First-principles data

* interstitial C at the coincidence interface of Si-terminated CoSi2(111) with two sheets of graphene, one solute atom per 1.10 nm², matched at 3:7 surface cells, rotated by 10.9°, graphene strained by 0.1% and 0.1%: r2SCAN+rVV10 (remark: not checked against measurements; an idealized interface, with no sites tried inside the graphene; it's nearly two separate defects in one place) segregation energy from its most stable form, which pushes one Co off its site into an interstice, in bulk CoSi2 (negative if bound) (most stable site) -0.94 eV
* interstitial F at the coincidence interface of Si-terminated CoSi2(111) with Ti(0001), one solute atom per 0.86 nm², matched at 7:12 surface cells, rotated by 10.9°, Ti strained by -2.2% and -2.2%: DFT-PBEsol (remark: not checked against measurements; an idealized interface, with no sites tried inside the Ti; the partner has distorted; it has slipped into the other material's first layer; the interface was relaxed in a higher electronic state) segregation energy from its most stable form, which pushes one Co off its site into an interstice, in bulk CoSi2 (negative if bound) (most stable site) -3.12 eV